Computed values

Formula & Symmetry & Case & Functional & Remark & Average DOS within approximately ±0.2 eV of the Fermi level [states/eV per atom] \\
\hline
ScV2Ga4 & I4/mmm & - & r2SCAN+D3(BJ)-ATM & - & 0.458 \\
Zn6Ir3Mg2 & - & thin film exposing the (100) face, about 9 Å thick (on the ordered crystal's own axes), with In for the outermost Mg & PBEsol & - & 0.496 \\
Pb3Ba & - & thin film exposing the (0001) face, about 14 Å thick, with Sb for the outermost Pb & HSE06 & - & 0.532 \\
Y3AsS2 & P-3m1 & (11-20) surface, 3.9 Å film & r2SCAN & doubtful & 0.681 \\
Ti3ZrSe8 & R-3m & 2D slab, 1 layer & rVV10 & - & 0.188 \\
MoSnSe3Te & Pm & 2D slab, 1 layer & r2SCAN+rVV10 & - & 0.368 \\
In3RhCa3Ge2(10-10) slab & P-62m & 6.3 Å film & r2SCAN & - & 0.783 \\
NiRhNb(0 1 0) slab & Amm2 & 7.2 Å film & r2SCAN & - & 0.910 \\